Simulation summary

[PBEsol] hexagonal AgCuAl2 [P-6m2, no. 187]: electronic DOS in a window of about ±0.2 eV centered on the Fermi energy = 0.256 states/eV per atom, Fermi velocity averaged over the Fermi surface = 8.414 10⁵ m/s, Voigt–Reuss–Hill shear modulus = 42.40 GPa, VRH-averaged elastic modulus E = 113.2 GPa, elastic tensor component C11 = 165.0 GPa, elastic tensor component C12 = 88.29 GPa
[PBE+D3(BJ)] tetragonal CaGe2 [I4/mmm, no. 139]: electronic DOS in a window of about ±0.2 eV centered on the Fermi energy = 0.491 states/eV per atom, Fermi velocity averaged over the Fermi surface = 5.901 10⁵ m/s
[PBEsol] hexagonal HfS [P-6m2, no. 187], lattice fixed to that of TiS: electronic DOS in a window of about ±0.2 eV centered on the Fermi energy = 0.085 states/eV per atom
[PBEsol] alpha-Sn [Fd-3m, no. 227], biaxial ε∥ = -3%, (001) plane: electronic DOS in a window of about ±0.2 eV centered on the Fermi energy = 0.068 states/eV per atom, Voigt–Reuss–Hill shear modulus = 22.14 GPa, VRH-averaged elastic modulus E = 57.70 GPa, strain energy per atom = 13.55 meV/atom, average in-plane stress (σxx + σyy)/2 (tensile > 0) = -1.957 GPa, Poisson's ratio (Hill) = 0.303; vs observed: unstrained Sn (I41/amd): shear modulus = 19 GPa (single crystal); unstrained Sn (beta (white tin), I41/amd): Poisson's ratio = 0.33; unstrained Sn (tetragonal, I41/amd): Young's modulus = 54.3 GPa (polycrystal)
[WC] CsCl-type NiAl: electronic DOS in a window of about ±0.2 eV centered on the Fermi energy = 0.408 states/eV per atom, Fermi velocity averaged over the Fermi surface = 7.117 10⁵ m/s
[PW91] TaSb2 [I4/mcm]: electronic DOS in a window of about ±0.2 eV centered on the Fermi energy = 0.605 states/eV per atom
[revPBE] cubic ReO3, under 20 GPa pressure: electronic DOS in a window of about ±0.2 eV centered on the Fermi energy = 0.200 states/eV per atom, Fermi velocity averaged over the Fermi surface = 9.295 10⁵ m/s
[r²SCAN] orthorhombic IrCu [Pmmn, no. 59]: electronic DOS in a window of about ±0.2 eV centered on the Fermi energy = 0.985 states/eV per atom, Fermi velocity averaged over the Fermi surface = 3.010 10⁵ m/s, Voigt–Reuss–Hill shear modulus = 90.71 GPa, VRH-averaged elastic modulus E = 241.0 GPa, orientationally averaged unscreened plasma frequency = 5.334 eV, direction-averaged ρλ = 7.676 10⁻¹⁶ Ω m²
[SCAN] rock salt ScSe: electronic DOS in a window of about ±0.2 eV centered on the Fermi energy = 0.591 states/eV per atom, Fermi velocity averaged over the Fermi surface = 6.812 10⁵ m/s
[PBE] hexagonal MoP, -1% axial strain in the [11-20] direction: electronic DOS in a window of about ±0.2 eV centered on the Fermi energy = 0.397 states/eV per atom, Fermi velocity averaged over the Fermi surface = 6.115 10⁵ m/s, orientationally averaged unscreened plasma frequency = 5.426 eV, direction-averaged ρλ = 11.24 10⁻¹⁶ Ω m², strain energy per atom = 1.253 meV/atom, tension-positive uniaxial stress = -2.814 GPa
[r²SCAN] tetragonal HfH2: electronic DOS in a window of about ±0.2 eV centered on the Fermi energy = 0.168 states/eV per atom, Fermi velocity averaged over the Fermi surface = 5.119 10⁵ m/s, orientationally averaged unscreened plasma frequency = 4.068 eV, Drude ħω_p (ab-plane component) = 4.045 eV, ħω_p,c = 4.113 eV, direction-averaged ρλ = 19.02 10⁻¹⁶ Ω m²
[PBE] Ta3HfC4 [Pm-3m]: electronic DOS in a window of about ±0.2 eV centered on the Fermi energy = 0.287 states/eV per atom